r²SCAN shifted to the HSE06 gap predicts that orthorhombic germanium oxide in Fddd, orthorhombic has a photon energy at which the direct absorption coefficient reaches 1 μm⁻¹ of 6.01 eV, a computed excess of the optical onset over the energy gap of 0.66 eV, a photon energy at which the direct absorption coefficient reaches 10 μm⁻¹ of 6.41 eV, an optical absorption coefficient for vertical transitions at a wavelength of 589 nm of 0.00 per μm and a limiting efficiency of a 0.5-micrometre-thick solar cell based on the direct absorption spectrum of 0.0 %.
r²SCAN gives hexagonal SrGaAl in P-6m2, hexagonal an ε′(633 nm) of -3.9 and an imaginary relative permittivity (2nk) at 633 nm of 11.
r²SCAN+U gives monoclinic VSbF5 in C2/c, monoclinic a number of electrons in occupied 2p states per F atom of 5.6 and a F 2p-band center vs. VBM (occupied states) of -6.70 eV.
HSE06 predicts that orthorhombic La3As2P in Immm, orthorhombic has a computed Eg of 0.00 eV.
r²SCAN+U gives tetragonal Mg2ZnMnO4 in I-42m, tetragonal an electric field gradient (EFG) Vzz at magnesium nuclei of 0.33 ×10²¹ V/m², an asymmetry parameter η of the Mg EFG tensor of 0.01, a magnitude of e²qQ/h at the Mg site of 1.59 MHz, a highest zero-field quadrupole resonance frequency of the Mg nuclei of 0.478 MHz, an electric field gradient (EFG) Vzz at zinc nuclei of -1.21 ×10²¹ V/m² and an asymmetry parameter η of the Zn EFG tensor of 0.00.
r²SCAN predicts that rhombohedral BaMo6S8 in R-3, rhombohedral has a solar-weighted absorptance of an optically thick sample of 64 %, a light transmittance τv of a 10 nm layer of 33 %, a hyperbolic bandwidth of 0.00 eV and a mean interband ε″ (800–2500 nm) of 5.1.
r²SCAN+U shifted to the HSE06 gap predicts that monoclinic Ba2YMoO6 in P2_1/c, monoclinic has an index of refraction at 589 nm for light polarized perpendicular to the ab-plane of 1.36, a refractive index at 589 nm for light polarized along a of 1.86 and a refractive index along the b axis at 589 nm of 1.87.
r²SCAN predicts that orthorhombic Dy2OsB6 in Pbam, orthorhombic has a DOS(EF) of 0.068 per eV per atom.
r²SCAN gives hexagonal Sc4C2BiP in P-6m2, hexagonal an ε′(633 nm) of 8.0 and an imaginary relative permittivity (2nk) at 633 nm of 12.
r²SCAN predicts that orthorhombic BaMgH3F in Cmcm, orthorhombic has a band gap Eg neglecting spin-orbit coupling (r2SCAN) of 2.23 eV.
r²SCAN predicts that La(SeO3)2 in P21/c has a conduction-band effective mass of 15.00 m0.
r²SCAN shifted to the HSE06 gap gives YCuS2 in Pnma a long-wavelength index of refraction of 2.57, an electronic part of the relative permittivity (εel) of 6.60, a refractive index n (λ = 589 nm) of 2.78, an optical anisotropy Δn in the long-wavelength limit of 0.122, a birefringence at 589 nm of 0.187 and a photon energy at which the direct absorption coefficient reaches 1 μm⁻¹ of 2.95 eV.